HgGa2 (P-3m1), (11-20) surface
functional: r2SCAN+rVV10
electron work function: 4.28 eV

W4CaC4 (130) surface (I4/m)
functional: DFT (PBEsol)
electron work function: 4.08 eV

Sn3AsTe2 (01-12) surface (P-3m1)
functional: DFT (PBEsol)
electron work function: 4.47 eV

tricobalt phosphide (100) surface (P4/nmm)
functional: DFT (r2SCAN)
electron work function: 4.47 eV

hexagonal PbPt (10-10) surface
functional: DFT (r2SCAN)
electron work function: 4.10 eV

Ag2Zr (103) surface (I4/mmm)
functional: DFT (r2SCAN)
electron work function: 4.03 eV

beta-thorium disilicide (21-30) surface
functional: DFT (r2SCAN)
electron work function: 3.89 eV

HfZrCu (P4/nmm), (100) surface
functional: DFT (r2SCAN)
electron work function: 3.53 eV

BeCu2Sr (10-14) surface (R-3m)
functional: DFT (r2SCAN)
electron work function: 3.00 eV

thallium monotelluride (210) surface (Fm-3m)
functional: r2SCAN+rVV10
electron work function: 4.92 eV

Th3RuAsO5 (P4/nmm), (104) surface
functional: DFT (r2SCAN)
electron work function: 3.02 eV

In6Mg5 (120) surface (C2/m)
functional: DFT (r2SCAN)
electron work function: 3.84 eV

W2PN (0001) surface (P-6m2)
functional: DFT (r2SCAN)
electron work function: 5.48 eV

Au2Na4O (101) surface (I4/mmm)
functional: DFT (r2SCAN)
electron work function: 2.50 eV

SnNi (11-20) surface (P63/mmc), spin-restricted
functional: DFT (r2SCAN)
electron work function: 4.57 eV

Bi2Hg5 (11-23) surface (R-3m)
functional: r2SCAN+D4
electron work function: 4.14 eV

TiScB4 (021) surface (Pmmm)
functional: DFT (r2SCAN)
electron work function: 4.12 eV

Ag3Ge5P6 (100) surface (I-43m)
functional: r2SCAN+rVV10
electron work function: 4.84 eV

ZnAl6Si2 (C2/m), (100) surface
functional: r2SCAN+rVV10
electron work function: 4.14 eV

Co3Mn (102) surface (P4/mmm)
functional: DFT (r2SCAN)
electron work function: 4.64 eV

Pd8Zn9 (Immm), (110) surface
functional: DFT (r2SCAN)
electron work function: 4.71 eV

ordered Hf0.5Ti2.5Te (112) surface (P-4m2)
functional: r2SCAN+rVV10
electron work function: 3.52 eV

Ti2Co4BeSi (I41/amd), (110) surface
functional: DFT (r2SCAN)
electron work function: 4.37 eV

diplatinum silicide (100) surface (Fm-3m)
functional: DFT (r2SCAN)
electron work function: 5.04 eV
lab value: Pt2Si (I4/mmm): work function 5.6 eV (approximate mid-value of reported values)